| Compound | System | Functional | Remark | net Nb atom uptake per ALD cycle at 100 °C [atoms/nm²] | net Si atom uptake per ALD cycle at 100 °C [atoms/nm²] |
|---|---|---|---|---|---|
| NbBr5/SiH3N(CH3)2 thermal ALD of NbSi2 (NbBr5 dosed first) on Si-terminated NbSi2(10-12) | doses: 10 Pa for 2 s then 100 Pa for 10 s, with 5 s purges | a mean-field microkinetic model on rev-vdW-DF2 (worse than guessing on published processes) | this model missed its lab check; some by-products' volatility is assumed; saturation is unsure, as dense layers rebuild the surface; no growth of NbSi2, with solid Nb6C5 favoured; that may be false, as this functional puts deposition too far uphill; not yet steady | 0.00 | -0.0073 |